| compound | symmetry | system | method | remark | result |
|---|---|---|---|---|---|
| an O vacancy with 2 N in place of 2 O beside it near the interface of amorphous Al2O3 on amorphous InGaZnO4 | - | 2.4 Å into the amorphous InGaZnO4 from interface 1 | r²SCAN | one site in one model; one charge is only metastable; the glass itself may hold the carrier; a nearby site is lower; a lower state of another sort isn't counted; the defect moves or rebonds away from this site; includes a wider rearrangement of the stack; the same calculation in HSE06 missed its lab check | transition level above valence band of amorphous InGaZnO4 (+2/+1) 2.29 eV |
| gaseous [BH2Et]2 | - | - | PBE0-D3(BJ) | - | dipole moment 0.00 D; HOMO energy -8.45 eV; calculated HOMO-LUMO gap 8.24 eV; zero-point energy 468.7 kJ/mol; standard entropy at 298 K 364 J/(mol K); harmonic wavenumber of the strongest infrared band 1714 cm-1 |
| COS on mono-Cl-terminated Si(100)-(2×1), both dimer atoms carrying one Cl each | - | not dissociated, surface concentration 0.85E14 cm-2 | HSE06-D3//r²SCAN+rVV10 | not checked against measurements | adsorption energy (negative if bound) -0.20 eV |
| electron-impact fragmentation of TaO(OH)$_{3}$ gas into the positive ion TaO(OH)$_{2}$⁺ and the negative ion OH⁻ | - | - | r²SCAN-D4//ωB97X-D3(BJ) | not checked against measurements | thermochemical threshold energy at 0 K 11.56 eV |
| uncovered Pt(111) surface | - | reaction Mo(CO)6 → Mo(CO)5* + CO* (dissociative adsorption), 1.07 nm² surface cell | r²SCAN+rVV10 | this method missed its lab check on barriers; its electronic state is in doubt | activation barrier (from the adsorbed state) 0.06 eV; transition-state energy (relative to the separated reactants) -2.89 eV; reverse barrier 0.93 eV |
| indium zinc oxide (amorphous, 1 In per 3 Zn) | - | O atom (bonded to 1 In and 2 Zn; 3.53 Å from the defect) at interstitial H (charge -1; as H on metal; nearest metals In at 2.0 Å, In at 2.1 Å, Zn at 2.4 Å, Zn at 2.6 Å and Zn at 2.7 Å) | LAK on r²SCAN geometries | such values missed their lab check; a learned potential made the glass; usually not the lowest form at this charge | quadrupole coupling C_Q of ¹⁷O 3.36 MHz |
| gas-phase NCO⁺ formation via e⁻ + SiH(NCO) → SiH + NCO⁺ + 2e⁻ | - | - | CCSD(T)//ωB97X-D3(BJ) | not checked against measurements | thermochemical threshold energy at 0 K 16.38 eV |
| reaction NbBr$_{5}$(g) → NbBr$_{4}$(g) + Br(g) | - | - | PBE0-D3(BJ)//ωB97X-D3(BJ) | not checked against measurements | bond dissociation energy at 0 K 2.19 eV |
| gas-phase reaction Cd(OMe)2 → Cd(OMe) + OMe | - | - | PBE0-D3(BJ) | - | Cd-O distance to the leaving ligand in the reactant 1.959 Å; total Wiberg-Mayer bond order to the leaving ligand 0.48; relaxed force constant of the bond that breaks 290 N/m; Bader charge on the leaving ligand in the reactant -0.59 e; electronic dissociation energy to unrelaxed fragments 274 kJ/mol |
| gas-phase reaction Si(CH3)2(N(CH3)2)2 + SiF(OSiH3)3 → SiF(CH3)2(N(CH3)2) + Si(OSiH3)3(N(CH3)2) | - | second reactant: a molecular model of a fluoride; surface modeled: silica | ωB97X-D3(BJ) | - | Si-N distance (reacting bond in the first reactant) 1.73 Å; Si-N Mayer bond order (reacting bond in the first reactant) 1.09; Hirshfeld charge on the Si in the first reactant 0.43 e; Si-F distance (reacting bond in the second reactant) 1.58 Å; Si-F Mayer bond order (reacting bond in the second reactant) 1.22; Hirshfeld charge on the Si at the reaction site in the second reactant 0.63 e |
| wurtzite GaN with Ca on 12.5% of the cation sites and Si on 12.5% of the cation sites | - | stress-free, one quasi-random Ga36Ca6Si6N48 cell | r²SCAN | not checked against measurements | lattice constant a 3.228 Å; lattice constant c 5.214 Å |
| Si-rich a-SiN:H with 13 at.% H (Si$_{52}$N$_{56}$H$_{16}$ model) | - | reaction Si-N + NH3 → Si-NH2 + H-N of one molecule with one Si-N bond, one representative scissile bond of 1.71 Å making angles of 115° and 118° at N, first shells: 1 H and 3 N around the attacked Si, 3 Si around the leaving N | r²SCAN+rVV10 | not checked against measurements; the glass is a bond-switching model; other bonds change too; includes a lasting rearrangement of the glass | energy of the molecule beside the bond before it reacts (relative to the free gas and the empty glass) 0.66 eV |
| Ru at the Σ11 (113)[1-10] symmetric tilt grain boundary in fcc Ir | - | substituting for Ir, 2.72 solute atoms per nm² | LAK + Landauer transport | the same calculation in r2SCAN missed its lab check on pure metals' clean boundaries; the solute hardly binds there; the solute's site lies off the boundary plane; may not be converged | specific resistance added to the clean boundary's 0.014 fΩ m²; specific resistance 0.312 fΩ m²; mean electron reflection probability 38.5 %; Landauer conductance per area 1.233 ×10¹⁵ S/m² |
| beta-Si3N4 | P63/m | interstitial Au, charge 0, spin 1/2, about C3h symmetry, nucleus: Au with 9 N at 2.54 to 2.88 Å and 3 Si at 2.70 Å, part of the defect and with the most spin | DD-PBE0 on HSE06 geometries | transition-metal guests' couplings missed their lab check | isotropic ¹⁹⁷Au hyperfine coupling a 2555 MHz; axial ¹⁹⁷Au hyperfine coupling b (A∥ = a + 2b) 1.01 MHz |
| van der Waals stack of two oppositely oriented SnS$_{2}$ monolayers in the AbC AcB arrangement | - | strain: +4% biaxial, stacking order: bottom → top, anions: uppercase | HSE06 on r²SCAN+rVV10 geometries | not checked against measurements | valence band maximum relative to the vacuum above (at 0.43 of the way from Γ to K) -7.438 eV; share of the valence band maximum on layer 1 from the bottom 49 %; share of the valence band maximum on layer 2 from the bottom 51 %; conduction band minimum relative to the vacuum above (at M) -5.219 eV; share of the conduction band minimum on layer 1 from the bottom 38 %; share of the conduction band minimum on layer 2 from the bottom 62 % |
| SiH2 adsorbed on Si-terminated C49-TiSi2(021) (axes a < c < b) | - | - | rev-vdW-DF2 | - | shortest bond from adsorbate Si to surface Si 2.28 Å; shortest bond from adsorbate Si to surface Ti 2.73 Å; shortest bond from adsorbate H to surface Ti 1.93 Å; longest Si-H bond length within the adsorbate 1.63 Å |